DFT results

H3PO4-assisted hydrolysis of the Si–N bond in the silicon nitride cluster model SiF3-NHSi(NH2)3 in aqueous solution, 1 M etchant, 3 more waters treated explicitly, associative channel, distinct from the lowest-lying path found / PBE0-D3(BJ)/SMD//B3LYP-D4 (remark: this method missed its lab check; ωB97M-V's Si-N barriers are far below those from measured etch rates) / Gibbs free energy of activation ΔG‡ at 25 °C for the greatest climb from the reactants or any previously reached minimum 22.9 kJ/mol
amorphous 1:3:6 indium-gallium-zinc oxide, O atom (neighbours Ga at 1.82 Å (which has 4 O), Ga at 1.83 Å (3 O), Zn at 2.08 Å (4 O); 2.69 Å from the defect) at an O vacancy holding one H (charge +1; as H on metal; the missing O was bonded to 2 Ga and 1 Zn; nearest metals Ga at 1.8 Å, Ga at 1.8 Å, Zn at 2.6 Å, Zn at 3.2 Å and Ga at 3.4 Å) / DFT-r2SCAN (remark: not checked against measurements; a learned potential made the glass; without the cell's charged background, about 0.2 eV higher per unit of positive charge; with the core hole its sign may differ) / initial-state chemical shift of the O 1s binding energy from its mean in the defect-free film 0.73 eV / O 1s binding energy shift in the initial-state approximation, relative to the same atom without the defect 0.35 eV
bilayer of BiTeCl (Te-Bi-Cl from the bottom) in AbC AbC stacking, stacking sequence read from the bottom up, capital letters denote anions / HSE06 on r2SCAN+rVV10 geometries (remark: not checked against measurements) / calculated electronic band gap 1.4 eV
Mg-Si co-doped h-BN-like AlN (8.33% Mg, 8.33% Si of cation sites), constrained to be planar, ε_xx = ε_yy = 0% referred to the wurtzite phase's (0001) plane, one SQS realization, Al40Mg4Si4N48 / HSE06 on r2SCAN+rVV10 geometries (remark: this method missed its lab check) / calculated electronic band gap (counting any defect levels) 4.6 eV
ordered Ga0.875Al0.125As (F-43m, cubic), La-for-Al substitution, chemically ordered alloy, growth conditions giving the lowest formation energy, Δμ(La) = -2.77 eV, Δμ(Al) = -0.37 eV with respect to elemental La and Al / r2SCAN with HSE06 band edges (remark: not converged with the cell's size; not checked against measurements) / ΔE_f(q = +2) with the Fermi energy at the VBM 3.33 eV / ΔE_f(q = 0) with the Fermi energy at the VBM 2.97 eV / ΔH_f (E_F = E_VBM + E_g/2) 2.97 eV
surface-hydroxylated bixbyite-structured Y2O3(111) bearing 3.1 bridge-bonded OH per nm², O atom (in CHO2; bonded to C, and to Y of the surface) of reacted HCOOH (split into CHO2 (on Y) and H (on O)), 0.52 nm⁻² coverage / r2SCAN on r2SCAN+rVV10 geometries (remark: other products may be lower) / Bader charge on O in the ground state -1.27 e / Bader charge on core-ionised O, counting the hole's positive charge -0.72 e / Bader electrons gained by the adsorbate upon core-hole creation (overestimates the charge transfer) 0.15
hexagonal La2O3 (P-3m1), Co on La's site, charge 0, spin 2, about Cs symmetry, nucleus: La with 7 O at 2.33 to 2.76 Å, 3.34 Å from the atom with the most spin, mean of 2 alike / DD-PBE0 on HSE06 geometries (remark: hardly checked against measurements for such a metal; the isotropic part lacks core polarization) / isotropic hyperfine constant a_iso of ¹³⁹La 6.79 MHz / ¹³⁹La dipolar hyperfine term A_dip (A∥ = A_iso + 2A_dip) 0.98 MHz
Cl-covered diamond(100) at 15.8 Cl atoms/nm², starting from the clean (2×1) symmetric-dimer surface, reaction Cl(g) → Cl(surface), periodic surface cell, 1.01 nm² in area / rev-vdW-DF2//r2SCAN+rVV10 (remark: r2SCAN+rVV10 missed its lab check on metals; a rebuilt layer, which a real surface needn't reach; r2SCAN+rVV10's magnetism here may be an artefact) / mean ΔE_rxn from zero up to this coverage -2.32 eV
amorphous Al2O3 surface at a coverage of 7.2 OH per nm², surface O atom (bonded to 3 Al, and to Mg of the adsorbate; 2.6 Å below the adsorbate-free surface's top heavy atom; one of 2 alike) beside adsorbed MgCp2 (with a ligand detached from its metal), 0.90 nm⁻² coverage / r2SCAN+rVV10 (remark: one small patch, and a learned potential made the glass; the surface is metastable, as it has a lower form; partly dissociated, with a bond stretched by over 18%; a bond of the surface opens) / length of the shortest oxygen–aluminum bond 1.78 angstrom / maximum bond distance r_max(O–Al) 2.02 angstrom / distance from surface O to the bonded Mg atom of the adsorbate 2.27 angstrom
anatase-type TiO2 with Ti-site co-doping by 1 Y and 1 P per 16 formula units, lowest-energy configuration found, zero stress, space group Pm, axes of the ideal anatase cell with a ≤ b / DFT-PBEsol (remark: not checked against measurements) / lattice parameter a 3.703 angstrom / lattice constant b 3.855 angstrom / c 9.804 angstrom / volume per f.u. 34.98 Å3 / maximum deviation of the cell angles from 90° 0.1 degrees
amorphous 1:2:1 indium-gallium-zinc oxide, O atom (neighbours Ga at 1.85 Å (which has 4 O), In at 2.12 Å (5 O), In at 2.12 Å (4 O); 3.14 Å from the defect) at an O vacancy holding one H (charge +1; as H on metal; the missing O was bonded to 2 In and 1 Ga; nearest metals Ga at 1.9 Å, In at 2.3 Å, In at 2.3 Å, Zn at 3.0 Å and In at 3.7 Å) / DFT-r2SCAN (remark: not checked against measurements; a learned potential made the glass; without the cell's charged background, about 0.2 eV higher per unit of positive charge; with the core hole its sign may differ) / initial-state chemical shift of the O 1s binding energy from its mean in the defect-free film 0.17 eV / O 1s binding energy shift in the initial-state approximation, relative to the same atom without the defect 0.32 eV
β-Si3N4(0001) with surface densities of 6.0 nm⁻² for NH2 and 6.0 nm⁻² for NH, band of the wag of NH2 bonded to Hf and Si (mixed with the Si-N stretch of NH2 bonded to Hf and Si; the 2nd highest in wavenumber of 3 such; one mode per cell) at the reacting site after the step N-HfCl3* + N2H4 → N-HfCl2(NHNH2)* + HCl (earlier: HfCl4 binds at N-H and loses Cl as HCl), computational cell 1.5 nm² in area / DFT-PBEsol (remark: not checked against measurements; the product may have lower forms; rough, from few k-points) / total in-plane IR intensity per cell (both components added) 160 km/mol